Formula, System, Theory, Remark, ⁷¹Ga quadrupole coupling constant (C_Q) [MHz], Electric field gradient asymmetry parameter
amorphous InGaZnO4 quenched at 270 K/ps, "Ga atom (bonded to 4 O; 3.64 Å from the defect) at an O vacancy holding one H (charge +1; as H on metal; the missing O was bonded to 2 In and 2 Zn; nearest metals Zn at 1.7 Å, Zn at 2.0 Å, In at 2.1 Å, In at 3.0 Å and In at 3.5 Å)", r²SCAN, such values missed their lab check; a learned potential made the glass, 10.5, 0.70